Computed values

Task: estimate the PET-OMat-S (machine-learned potential) result for Pt2SrB2C (#139).
Answer: Voigt–Reuss–Hill shear modulus 76.16 GPa, E_VRH 199.9 GPa, second-order elastic constant C11 244.0 GPa, second-order elastic constant C12 155.5 GPa, second-order elastic constant C13 118.2 GPa and second-order elastic constant C33 331.9 GPa

Task: estimate the r2SCAN result for Sr3Ba3As2PBr3 (#8) (ε_biax = +1.2% in the (010) plane) (remark: without LO-TO splitting).
Answer: highest Γ-point phonon frequency 217 cm-1

Q: What does PET-MAD-S 1.6 (machine-learned potential) give for Cs3F2Cl (#164)?
A: The Voigt–Reuss–Hill shear modulus is 9.44 GPa, the E_VRH is 24.55 GPa, the second-order elastic constant C11 is 30.95 GPa, the second-order elastic constant C12 is 12.94 GPa, the second-order elastic constant C13 is 16.99 GPa and the second-order elastic constant C33 is 29.26 GPa.

Q: What does r2SCAN give for Ag4NaBr5 (#139) (ε_biax = +1.6% in the (001) plane) (remark: without LO-TO splitting)?
A: The highest Γ-point phonon frequency is 171 cm-1.

Task: estimate the HSE06 result for TaPO5 (#129).
Answer: formation energy -2.73 eV per atom

Q: What does PET-OMat-S (machine-learned potential) give for WHf (#129) (remark: without LO-TO splitting)?
A: The highest Γ-point phonon frequency is 190 cm-1.

Q: What does HISS give for TiSrSi2O7 (#63) (under uniaxial strain of +1.5% in the [001] direction, other dimensions fixed)?
A: The computed direct gap Eg,dir is 6.906 eV, the strain energy Es is 2.600 meV/atom and the uniaxial stress (+ tensile, − compressive) is 4.466 GPa.

Q: What does PET-OMat-S (machine-learned potential) give for ScCuGeS4 (#82)?
A: The volume per atom is 23.2 A^3/atom.